Computed values

G0W0@ωB97X-D3(BJ)//ωB97X-D3(BJ) run on gaseous Mo(NtBu)2(NH2), name: amidobis(tert-butylimido)molybdenum (remark: not checked against measurements) finished: binding energy of occupied level 1 (counted from the highest, with levels of like energy grouped) = 7.3 eV, binding energy of occupied level 2 (counted from the highest, with levels of like energy grouped) = 8.7 eV, binding energy of occupied level 3 (counted from the highest, with levels of like energy grouped) = 9.0 eV, binding energy of occupied level 4 (counted from the highest, with levels of like energy grouped) = 9.9 eV, binding energy of occupied level 5 (counted from the highest, with levels of like energy grouped) = 10.1 eV, binding energy of occupied level 6 (counted from the highest, with levels of like energy grouped) = 10.3 eV
G0W0@ωB97X-D3(BJ)//ωB97X-D3(BJ) run on gaseous Mo(NtBu)H, name: (tert-butylimido)hydridomolybdenum (remark: not checked against measurements) finished: binding energy of occupied level 1 (counted from the highest, with levels of like energy grouped) = 7.6 eV, binding energy of occupied level 2 (counted from the highest, with levels of like energy grouped) = 8.2 eV, binding energy of occupied level 3 (counted from the highest, with levels of like energy grouped) = 8.6 eV, binding energy of occupied level 4 (counted from the highest, with levels of like energy grouped) = 9.3 eV, binding energy of occupied level 5 (counted from the highest, with levels of like energy grouped) = 9.7 eV, binding energy of occupied level 6 (counted from the highest, with levels of like energy grouped) = 10.0 eV
G0W0@ωB97X-D3(BJ)//ωB97X-D3(BJ) run on gaseous GeH2Br2, name: dibromogermane finished: binding energy of occupied level 1 (counted from the highest, with levels of like energy grouped) = 10.9 eV, binding energy of occupied level 2 (counted from the highest, with levels of like energy grouped) = 11.2 eV, binding energy of occupied level 3 (counted from the highest, with levels of like energy grouped) = 12.9 eV, binding energy of occupied level 4 (counted from the highest, with levels of like energy grouped) = 13.2 eV, binding energy of occupied level 5 (counted from the highest, with levels of like energy grouped) = 13.9 eV, binding energy of occupied level 6 (counted from the highest, with levels of like energy grouped) = 18.7 eV
G0W0@ωB97X-D3(BJ)//ωB97X-D3(BJ) run on gaseous SbHF2, name: difluorohydridoantimony finished: binding energy of occupied level 1 (counted from the highest, with levels of like energy grouped) = 11.0 eV
G0W0@ωB97X-D3(BJ)//ωB97X-D3(BJ) run on gaseous BClI, name: chloroiodoboron (remark: not checked against measurements) finished: binding energy of occupied level 1 (counted from the highest, with levels of like energy grouped) = 8.5 eV, binding energy of occupied level 2 (counted from the highest, with levels of like energy grouped) = 10.4 eV, binding energy of occupied level 3 (counted from the highest, with levels of like energy grouped) = 10.7 eV, binding energy of occupied level 4 (counted from the highest, with levels of like energy grouped) = 10.7 eV, binding energy of occupied level 5 (counted from the highest, with levels of like energy grouped) = 12.7 eV, binding energy of occupied level 6 (counted from the highest, with levels of like energy grouped) = 13.5 eV
G0W0@ωB97X-D3(BJ)//ωB97X-D3(BJ) run on gaseous GeCl4, name: germanium tetrachloride finished: binding energy of occupied level 1 (counted from the highest, with levels of like energy grouped) = 12.3 eV, binding energy of occupied level 2 (counted from the highest, with levels of like energy grouped) = 12.8 eV, binding energy of occupied level 3 (counted from the highest, with levels of like energy grouped) = 13.2 eV, binding energy of occupied level 4 (counted from the highest, with levels of like energy grouped) = 15.0 eV, binding energy of occupied level 5 (counted from the highest, with levels of like energy grouped) = 18.6 eV
G0W0@ωB97X-D3(BJ)//ωB97X-D3(BJ) run on gaseous Al(vinyl)Cl2, name: dichloro(vinyl)aluminium finished: binding energy of occupied level 1 (counted from the highest, with levels of like energy grouped) = 10.9 eV
G0W0@ωB97X-D3(BJ)//ωB97X-D3(BJ) run on gaseous BEtCl, name: chloro(ethyl)boron (remark: not checked against measurements) finished: binding energy of occupied level 1 (counted from the highest, with levels of like energy grouped) = 8.2 eV, binding energy of occupied level 2 (counted from the highest, with levels of like energy grouped) = 12.0 eV, binding energy of occupied level 3 (counted from the highest, with levels of like energy grouped) = 12.3 eV, binding energy of occupied level 4 (counted from the highest, with levels of like energy grouped) = 12.7 eV, binding energy of occupied level 5 (counted from the highest, with levels of like energy grouped) = 12.7 eV, binding energy of occupied level 6 (counted from the highest, with levels of like energy grouped) = 12.9 eV
G0W0@ωB97X-D3(BJ)//ωB97X-D3(BJ) run on gaseous RuMe, name: methylruthenium (remark: not checked against measurements) finished: binding energy of occupied level 1 (counted from the highest, with levels of like energy grouped) = 7.2 eV, binding energy of occupied level 2 (counted from the highest, with levels of like energy grouped) = 7.4 eV, binding energy of occupied level 3 (counted from the highest, with levels of like energy grouped) = 8.7 eV, binding energy of occupied level 4 (counted from the highest, with levels of like energy grouped) = 9.4 eV, binding energy of occupied level 5 (counted from the highest, with levels of like energy grouped) = 9.5 eV, binding energy of occupied level 6 (counted from the highest, with levels of like energy grouped) = 10.6 eV
G0W0@ωB97X-D3(BJ)//ωB97X-D3(BJ) run on gaseous InMe2(OSiMe3), name: dimethyl(trimethylsiloxo)indium finished: binding energy of occupied level 1 (counted from the highest, with levels of like energy grouped) = 9.5 eV
G0W0@ωB97X-D3(BJ)//ωB97X-D3(BJ) run on gaseous CF3CN, name: trifluoroacetonitrile finished: binding energy of occupied level 1 (counted from the highest, with levels of like energy grouped) = 14.3 eV, binding energy of occupied level 2 (counted from the highest, with levels of like energy grouped) = 14.7 eV, binding energy of occupied level 3 (counted from the highest, with levels of like energy grouped) = 16.5 eV, binding energy of occupied level 4 (counted from the highest, with levels of like energy grouped) = 16.8 eV, binding energy of occupied level 5 (counted from the highest, with levels of like energy grouped) = 17.1 eV, binding energy of occupied level 6 (counted from the highest, with levels of like energy grouped) = 18.1 eV
G0W0@ωB97X-D3(BJ)//ωB97X-D3(BJ) run on gaseous TiCp(NH2)2, name: diamido(cyclopentadienyl)titanium (remark: not checked against measurements) finished: binding energy of occupied level 1 (counted from the highest, with levels of like energy grouped) = 6.5 eV, binding energy of occupied level 2 (counted from the highest, with levels of like energy grouped) = 9.0 eV, binding energy of occupied level 3 (counted from the highest, with levels of like energy grouped) = 9.2 eV, binding energy of occupied level 4 (counted from the highest, with levels of like energy grouped) = 12.2 eV, binding energy of occupied level 5 (counted from the highest, with levels of like energy grouped) = 12.2 eV, binding energy of occupied level 6 (counted from the highest, with levels of like energy grouped) = 13.1 eV
G0W0@ωB97X-D3(BJ)//ωB97X-D3(BJ) run on gaseous WHEt5, name: pentaethylhydridotungsten (remark: not checked against measurements) finished: binding energy of occupied level 1 (counted from the highest, with levels of like energy grouped) = 8.6 eV, binding energy of occupied level 2 (counted from the highest, with levels of like energy grouped) = 8.9 eV, binding energy of occupied level 3 (counted from the highest, with levels of like energy grouped) = 9.2 eV, binding energy of occupied level 4 (counted from the highest, with levels of like energy grouped) = 9.7 eV, binding energy of occupied level 5 (counted from the highest, with levels of like energy grouped) = 10.8 eV, binding energy of occupied level 6 (counted from the highest, with levels of like energy grouped) = 11.7 eV
G0W0@ωB97X-D3(BJ)//ωB97X-D3(BJ) run on gaseous WOBr, name: bromooxotungsten (remark: not checked against measurements) finished: binding energy of occupied level 1 (counted from the highest, with levels of like energy grouped) = 9.0 eV, binding energy of occupied level 2 (counted from the highest, with levels of like energy grouped) = 9.4 eV, binding energy of occupied level 3 (counted from the highest, with levels of like energy grouped) = 9.7 eV, binding energy of occupied level 4 (counted from the highest, with levels of like energy grouped) = 11.4 eV, binding energy of occupied level 5 (counted from the highest, with levels of like energy grouped) = 11.4 eV, binding energy of occupied level 6 (counted from the highest, with levels of like energy grouped) = 11.6 eV
G0W0@ωB97X-D3(BJ)//ωB97X-D3(BJ) run on gaseous BCl2(hfac), name: dichloro(hexafluoroacetylacetonato)borane finished: binding energy of occupied level 1 (counted from the highest, with levels of like energy grouped) = 11.1 eV, binding energy of occupied level 2 (counted from the highest, with levels of like energy grouped) = 11.3 eV, binding energy of occupied level 3 (counted from the highest, with levels of like energy grouped) = 11.5 eV, binding energy of occupied level 4 (counted from the highest, with levels of like energy grouped) = 12.0 eV, binding energy of occupied level 5 (counted from the highest, with levels of like energy grouped) = 13.2 eV, binding energy of occupied level 6 (counted from the highest, with levels of like energy grouped) = 13.8 eV
G0W0@ωB97X-D3(BJ)//ωB97X-D3(BJ) run on gaseous HNiPr2, name: diisopropylamine finished: binding energy of occupied level 1 (counted from the highest, with levels of like energy grouped) = 8.7 eV, binding energy of occupied level 2 (counted from the highest, with levels of like energy grouped) = 11.7 eV, binding energy of occupied level 3 (counted from the highest, with levels of like energy grouped) = 11.8 eV, binding energy of occupied level 4 (counted from the highest, with levels of like energy grouped) = 12.1 eV, binding energy of occupied level 5 (counted from the highest, with levels of like energy grouped) = 12.6 eV, binding energy of occupied level 6 (counted from the highest, with levels of like energy grouped) = 13.3 eV